When wurtzite AlN co-doped with Mg (16.7% of cation sites) and Ta (8.33% of cation sites) (stress-free, one quasi-random Al36Mg8Ta4N48 cell, uniform polarization reversal through the layered hexagonal structure) is calculated with HSE06 on r²SCAN+rVV10 geometries, the calculated E<sub>g</sub> (at the transition state) is 2.15 eV. When Al-substituted polar orthorhombic HfO<sub>2</sub> with Al on 6.25% of cation sites and 1.56% of the O sites vacant to compensate it (clamped to the polar phase's (111) plane at -2% biaxial strain, in its own lowest orientation, one quasi-random Hf30Al2O63 cell) is calculated with HSE06 on r²SCAN+rVV10 geometries (remark: not checked against measurements; the best-oriented polar phase is strongly distorted), the calculated E<sub>g</sub> (counting any defect levels) is 5.62 eV. When Al:ZrO<sub>2</sub> (polar Pca2_1, 12.5% cation substitution, adjacent cation planes ⊥ a filled in sequence, compensating vacancies on 3.12% of O sites) (stress-free, Zr28Al4O62 cell) is calculated with HSE06 hybrid DFT (remark: not checked against measurements; the polar phase is strongly distorted), the calculated E<sub>g</sub> (counting any defect levels) is 5.39 eV. When rock salt Al0.75Sc0.25N with Gd on 16.7% of the cation sites (stress-free, one quasi-random Al28Sc12Gd8N48 cell) is calculated with HSE06 on r²SCAN+rVV10 geometries (remark: this method missed its lab check; 4f levels left out), the calculated E<sub>g</sub> (counting any defect levels) is 1.91 eV. We ran HSE06 hybrid DFT on wurtzite-structure GaN with 25% of its cation sites occupied by Sb (stress-free, one quasi-random Ga36Sb12N48 cell) (remark: this method missed its lab check) and found that its calculated E<sub>g</sub> (counting any defect levels) is 1.24 eV. When a 4-layer stack of BN in Ab Ca Ab Bc stacking (sites lettered from the bottom, anions in capitals) is calculated with HSE06 on r²SCAN+rVV10 geometries (remark: not checked against measurements), the calculated E<sub>g</sub> is 5.60 eV. We ran r²SCAN+rVV10 on layered hexagonal GaN alloyed with B (4.17% of the cation sublattice), flat layers imposed (stress-free, one quasi-random Ga46B2N48 cell) (remark: the same calculation in HSE06 missed its lab check) and found that its calculated E<sub>g</sub> (counting any defect levels) is 2.10 eV. We ran r²SCAN+rVV10 on the tetragonal polymorph of ZrO<sub>2</sub> (P42/nmc) with germanium replacing 18.8% of the host cations (stress-free, one quasi-random Zr26Ge6O64 cell) (remark: not checked against measurements) and found that its calculated E<sub>g</sub> (counting any defect levels) is 3.98 eV. When TiO<sub>2</sub> (anatase, 24 f.u.) with 2 of the Ti sites occupied by Sc and 1 of the O sites vacant (lowest arrangement found, stress-free, space group Pmm2) is calculated with HSE06 on r²SCAN+rVV10 geometries (remark: not checked against measurements), the calculated E<sub>g</sub> is 3.76 eV. When cubic zinc-blende AlN with 4.17% of the cations substituted by Mg and 4.17% by Sn (stress-free, one quasi-random Al44Mg2Sn2N48 cell) is calculated with HSE06 on r²SCAN+rVV10 geometries (remark: this method missed its lab check), the calculated E<sub>g</sub> (counting any defect levels) is 3.54 eV. When Y-doped rocksalt GaN with 41.7% of the cation sites substituted (stress-free, one quasi-random Ga28Y20N48 cell) is calculated with HSE06 on r²SCAN+rVV10 geometries (remark: this method missed its lab check), the calculated E<sub>g</sub> (counting any defect levels) is 2.53 eV. We ran DFT-LDA on the perovskite phase of SrTiO<sub>3</sub> ((111) film clamped to the lattice of BaSnO3, space group Cc) (remark: not checked against measurements) and found that its calculated E<sub>g</sub> is 2.33 eV. When Pca21-phase Hf<sub>0.5</sub>Zr<sub>0.5</sub>O<sub>2</sub> doped with 6.25% Gd and 6.25% Ga (cation-site basis) and containing 3.12% compensating O vacancies (O-site basis) (stress-free, one quasi-random Hf14Zr14Gd2Ga2O62 cell) is calculated with HSE06 on r²SCAN+rVV10 geometries (remark: not checked against measurements; 4f levels left out), the calculated E<sub>g</sub> (counting any defect levels) is 5.33 eV. We ran DFT-LDA on tetragonal (P42/nmc) Hf0.5Zr0.5O2 with Eu on 18.8% of the cation sites and compensating vacancies on 4.69% of the O sites (stress-free, one quasi-random Hf13Zr13Eu6O61 cell) (remark: not checked against measurements; the tetragonal cell is distorted, and is tetragonal only on average; nearer to cubic than to tetragonal; 4f levels left out) and found that its calculated E<sub>g</sub> (counting any defect levels) is 3.90 eV. We ran HSE06 on r²SCAN+rVV10 geometries on monoclinic (P21/c) HfO2 with uncompensated vacancies on 1.56% of the O sites (clamped to the polar phase's (111) plane at +2% biaxial strain, in its own lowest orientation, Hf32O63 cell) (remark: not checked against measurements) and found that its calculated E<sub>g</sub> (counting any defect levels) is 2.78 eV. We ran HSE06 on r²SCAN+rVV10 geometries on wurtzite GaN with Zn on 8.33% of the cation sites and Zr on 8.33% of the cation sites ((0001) film at -2% biaxial strain, one quasi-random Ga40Zn4Zr4N48 cell) (remark: this method missed its lab check) and found that its calculated E<sub>g</sub> (counting any defect levels) is 2.95 eV.